PBEsol on HSE06 geometries predicts that the mean line of the regular Zr atoms inside the orthorhombic Hf0.5Zr0.5O2 in a stack of orthorhombic Hf0.5Zr0.5O2(100) on amorphous SiO2 (remark: one small model of the interface; the alloy is an ordered stand-in) has a SD of the initial-state Zr 3d CLS over atomic sites of 0.07 eV.